Calculated properties

gaseous Pt(cod) (name: (1,5-cyclooctadiene)platinum) was studied in G0W0@ωB97X-D3(BJ)//ωB97X-D3(BJ) (remark: not checked against measurements), where its binding energy of occupied level 19 (counted from the highest, with levels of like energy grouped) equals 17.8 eV, its binding energy of occupied level 20 (counted from the highest, with levels of like energy grouped) equals 19.7 eV, its binding energy of occupied level 21 (counted from the highest, with levels of like energy grouped) equals 21.5 eV, its binding energy of occupied level 22 (counted from the highest, with levels of like energy grouped) equals 22.0 eV, its binding energy of occupied level 23 (counted from the highest, with levels of like energy grouped) equals 24.4 eV and its binding energy of occupied level 24 (counted from the highest, with levels of like energy grouped) equals 25.7 eV.
polar orthorhombic (Pca21) HfO2 with Er on 6.25% of the cation sites and compensating vacancies on 1.56% of the O sites ((111) film at -2% biaxial strain, one quasi-random Hf30Er2O63 cell, lowest unconstrained path found for polarization reversal in 32 formula units) was studied in DFT-LDA (remark: not checked against measurements), where its switching barrier equals 35.3 meV per formula unit.
Within r2SCAN+rVV10, the etch step (*Ge)GeF3 + HCl(g) → *GeH + GeClF3(g) (HCl breaking the last Ge-Ge back bond; once the site has reacted with 2 F2) on Ge(100)-(2×1), with one F on each dimer atom (1.28 nm² cell) (remark: this method missed its lab check on barriers; may include the relief of strain in an etched pit; other bonds change too) is found to have a reverse barrier (from the adsorbed products) of 0.48 eV.
Within r2SCAN+rVV10, the ligand transfer F* + TiCl4 → Cl* + TiFCl3, which hands Cl to a top Al atom (originally bonded to 3 O and 3 F; already with 2 Cl in place of as many F) on F-terminated α-Al2O3(0001) (15.3 F/nm²) (1.37 nm^2 surface supercell) (remark: not checked against measurements; a surface atom is also pulled from its site; the product has a lower form) is found to have a reaction energy (from the separated reactants to the separated products) of 2.33 eV and a desorption energy of the gaseous product of 1.35 eV.
Si-O bond cleavage in the borosilicate glass cluster model Si(OH)3-OB(OH)2 by HF together with HCl in aqueous solution (1 M pre-complexed etchant, +3 explicit H2O, associative route) was studied in r2SCAN-D4/SMD//B3LYP-D4 (remark: this method missed its lab check), where its Gibbs energy barrier at 25 °C (largest rise from the reactants or any minimum reached first) equals 47.2 kJ/mol and its log10 of the Eyring rate per bond in s⁻¹ (25 °C, 1 mol/L of preassociated etchant) equals 4.5.
the surface reaction Si3H8* + F* ⟶ SiH3SiH2SiH2* + HF* over Si-terminated NbSi2(10-12) with 16.3 nm⁻² of preadsorbed F (cell cross-section 1.53 nm^2) was studied in optB88-vdW//rev-vdW-DF2 (remark: the same calculation in rev-vdW-DF2 missed its lab check on clean surfaces' barriers; the surface itself rearranges; the layer rearranges into a lower form than its reference; it may split as it lands; the layer rearranges into a higher form than its reference, and a lower one may exist; the layer has a lower arrangement that the search missed; may include a further rebuilding of the surface), where its activation barrier from the separately adsorbed reactants equals 2.10 eV.
Within dielectric-dependent r2SCAN hybrid on r2SCAN geometries, Nb_Si at the perfect screw dislocation in Si (space group Fd-3m, No. 227) (Burgers vector 1/2⟨110⟩, line along ⟨110⟩, core structure: glide set, reconstructed with a double period, one defect per 15.4 Å of line) (remark: the same calculation in r2SCAN missed its lab check) is found to have a binding energy to the dislocation (positive if they attract, charge 0) of 1.70 eV.
Within r2SCAN meta-GGA, Mg diffusion by exchange with a vacancy in Al2Pt (space group Fm-3m, No. 225) (substitutional on the Al site, paired with V_Al) is found to have a Bader charge of Mg (at the transition state) of 1.58 e, a magnetic moment of Mg (at the transition state) of 0 μB, a relaxation volume (at the transition state) of 0.6 Å³, a shortest Mg-Pt distance (at the transition state) of 2.62 Å and a shortest Mg-Al distance (at the transition state) of 2.97 Å.
Within r2SCAN-D4/SMD//B3LYP-D4, the aqueous cleavage of the Si-Si bond of SiH(OSiH3)(SiH3)-SiH3 (a cluster model of silicon's native oxide) by water (helped by H3PO4) (associative pathway, 3 additional explicit waters, etchant concentration 1 mol/L) (remark: this method missed its lab check; in ωB97M-V/SMD it lies below a neighboring minimum, so is no barrier from that side) is found to have a Gibbs energy of the third transition state relative to the separated reactants (2 H transfers, 25 °C) of 72.7 kJ/mol.
An O atom (neighbours In at 2.07 Å (which has 5 O), In at 2.14 Å (6 O), In at 2.20 Å (6 O)) in amorphous In-Zn-O with In:Zn = 2:1 (quenched structure 5, no defects, broadening of 1 eV, energy axis shifted so the ZnO peak matches experiment) was studied in LAK with a full core hole on r2SCAN geometries (remark: not checked against measurements; a learned potential made the glass), where its peak cross-section of the O K-edge absorption (1st of 2 peaks) equals 1.01 Mb and its peak cross-section of the O K-edge absorption (2nd of 2 peaks) equals 0.56 Mb.
Interstitial S diffusion in Si2Zr (space group Cmcm, No. 63) (S on the Si site with that atom kicked out in the ground state, along the fastest diffusion direction, [100]) was studied in r2SCAN+rVV10 + harmonic transition-state theory on rescaled r2SCAN geometries and vibrations (remark: not checked against measurements; one saddle of the network is mostly a move of host atoms, with an assumed prefactor; most of the impurity would be trapped at vacancies, so a measured diffusivity would be lower), where its log10 of the diffusivity in m²/s (100 °C) equals -21.8, its log10 of the diffusivity in m²/s (400 °C) equals -15.2, its log10 of the diffusivity in m²/s (800 °C) equals -12.2, its activation energy of diffusion (Arrhenius slope at 400 °C) equals 1.09 eV and its log10 of the diffusion prefactor D0 in m²/s (400 °C) equals -7.0.
The reaction Si-Si + H2S → Si-SH + H-Si of one molecule with one Si-Si bond in hydrogenated amorphous silicon, with 10% H (modelled as H12Si108) (at one 2.41 Å bond picked as typical, with the attacked Si bonded to 4 Si, and the leaving Si to 4 Si at angles of 90°, 107° and 118° to the bond) was studied in r2SCAN+rVV10 (remark: this method missed its lab check on reaction energies; a learned potential made the glass; some cells of the glass have a lower form), where its free energy of reaction (each gas at 1 bar, 25 °C) equals 0.22 eV, its free energy of reaction (each gas at 1 bar, 400 °C) equals 0.84 eV and its free energy of reaction (each gas at 1 bar, 900 °C) equals 1.62 eV.